First-principles data

gadolinium antimonide (GdSb2) (P4/nmm); PBEsol; theoretical density: 8.213 g cm⁻³; mean NN distance: 3.090 Å; lattice constant a: 4.219 Å; unit cell dimension c: 9.106 Å; mean distance between the gadolinium site and the 9 closest atoms: 3.193 Å
BaInO6SrV (F-43m); PBEsol; theoretical density: 6.289 g cm⁻³; mean NN distance: 2.093 Å; lattice constant a: 8.011 Å; mean distance between the indium site and the 6 closest atoms: 2.130 Å
intermetallic ZnBi2 (P-3m1); PBEsol; theoretical density: 10.01 g cm⁻³; mean NN distance: 2.868 Å; lattice constant a: 4.271 Å; unit cell dimension c: 5.075 Å; mean distance between the zinc site and the 6 closest atoms: 2.868 Å
lead hafnium niobium oxide (Pb2HfNbO6) (P4/mmm), P4/mmm configuration, 33% heteroatomic pairs; r2SCAN; theoretical density: 9.438 g cm⁻³; mean NN distance: 2.206 Å
AlAsInP (P3m1); r2SCAN; theoretical density: 4.253 g cm⁻³; mean NN distance: 2.477 Å; lattice constant a: 4.068 Å; unit cell dimension c: 6.748 Å; mean distance between the arsenic site and the 4 closest atoms: 2.541 Å
bismuth indium sulfide (BiInS3) (R3m); HSE06+D3; theoretical density: 5.728 g cm⁻³; mean NN distance: 2.649 Å; lattice constant a: 3.896 Å; unit cell dimension c: 27.79 Å; average distance from the S site to the atoms in its nearest-neighbour shell: 2.747 Å
zinc mercury selenide (Zn2HgSe3) (P1); HSE06; theoretical density: 6.923 g cm⁻³; mean NN distance: 2.484 Å; lattice constant a: 4.058 Å; b-axis length: 7.213 Å; unit cell dimension c: 10.10 Å; average distance from the Se site to the atoms in its nearest-neighbour shell: 2.539 Å
intermetallic V2TaMn3 (P4/mmm); PBEsol; theoretical density: 10.09 g cm⁻³; mean NN distance: 2.499 Å; lattice constant a: 2.905 Å; unit cell dimension c: 8.729 Å; mean distance between the vanadium site and the 14 closest atoms: 2.662 Å
Cd2Be2SSe3 (P3m1); PBEsol; theoretical density: 4.948 g cm⁻³; mean NN distance: 2.317 Å; lattice constant a: 3.881 Å; unit cell dimension c: 13.17 Å; mean distance between the beryllium site and the 4 closest atoms: 2.293 Å
BiAs5Se6Te3 (P3m1); HSE06+D3; theoretical density: 6.334 g cm⁻³; mean NN distance: 2.716 Å; lattice constant a: 3.898 Å; unit cell dimension c: 28.70 Å; mean distance between the arsenic site and the 6 closest atoms: 2.785 Å
intermetallic MoRu5 (Cmmm); r2SCAN; theoretical density: 11.99 g cm⁻³; mean NN distance: 2.672 Å; lattice constant a: 3.805 Å; b-axis length: 11.51 Å; unit cell dimension c: 3.804 Å; mean distance between the ruthenium site and the 12 closest atoms: 2.695 Å
In2Te2S3 (C2/m); HSE06+D3; theoretical density: 4.722 g cm⁻³; mean NN distance: 2.595 Å; b-axis length: 3.891 Å; unit cell dimension c: 9.538 Å; lattice parameter β (conventional cell): 124.1 degrees; mean distance between the indium site and the 4 closest atoms: 2.573 Å